Calculated properties

According to r²SCAN with HSE06 band edges, the Va_Mg defect in brannerite-type MgV2O6 has a unpaired electrons (charge +4) of 0.00, a unpaired electrons (charge +3) of 1, a unpaired electrons (charge +2) of 2, a unpaired electrons (charge +1) of 1, a unpaired electrons (charge 0) of 0.00 and a unpaired electrons (charge -2) of 0.00.